Calculations on an aluminum-on-titanium substitution (Al_{Ti}) in Rh3Ti (space group Pm-3m) (1 out of 8) with GGA-PBEsol yield a substitution energy of 0.67 eV.
With GGA-PBEsol, we obtain for In2Rh3Mg (space group P4/mmm) a bulk modulus of 158 GPa.
Calculations on an antimony-on-tellurium substitution (Sb_{Te}) in Cs2TeI4 (space group I4/mmm) (1 out of 4) with r²SCAN yield a lattice parameter a of 8.666 angstrom, a unit cell dimension c of 10.11 angstrom, an average of the 4 shortest interatomic distances from the doping site of 3.033 angstrom and a change in average atomic volume of 0.381 %.
With DFT-LDA, we obtain for the (101) surface plane of MnTa4Si (space group P4/mcc) (7.8 Å thick layer) an electron work function of 4.07 eV.
With r²SCAN, we obtain for the (110) surface plane of InLa8Mg2 (space group C2/m) (10.4 Å thick layer) a surface energy σ of 0.87 J/m2.
With HSE, we obtain for the (101) surface of MoSi2-type Au2Al (space group I4/mmm) (6.2 Å film) an electron work function of 4.52 eV.
Calculations on an indium-on-cobalt substitution (In_{Co}) in B2 FeCo (space group Pm-3m) (1 out of 16) with r²SCAN yield a density of states N(E) averaged over approximately EF ± 0.4 eV of 0.469 states/eV per atom, a spin polarization ratio near the Fermi energy of -45.99 %, a M_tot per cell of 75.23 μB and a maximum site-projected spin moment of 3.105 μB.
With GGA-PBEsol, we obtain for the (10-11) surface plane of Co5Ge3 (space group P6_3/mcm) (7.4 Å thick layer) a surface energy σ of 1.92 J/m2.
Calculations on the (100) surface plane of Al2InPd8 (space group C2/m) (12.9 Å thick layer) with r²SCAN yield an average distance from each atom to its closest neighbor of 2.538 angstrom, a film thickness t from the outermost nuclear positions of 11.41 angstrom and a closest atom–atom distance of 2.414 angstrom.
Calculations on RuCo2Ni2Al5 (space group Cm) with vdW-DF2 yield a density of states N(E) averaged over approximately EF ± 0.4 eV of 0.438 states/eV per atom, a spin polarization ratio near the Fermi energy of 2.21 % and a maximum site-projected spin moment of 0.707 μB.
Calculations on an iridium-on-titanium substitution (Ir_{Ti}) in cubic TiSrO3 (space group Pm-3m) (1 out of 8) with MS0 (remark: doubtful: it includes the strain energy of another functional's geometry) yield a substitution energy of 8.67 eV.
With HSE03, we obtain for the (0001) surface plane of HgNa2K2As2 (space group R-3m) (9.4 Å thick layer) a calculated lowest direct band-gap energy E_dir of 1.099 eV.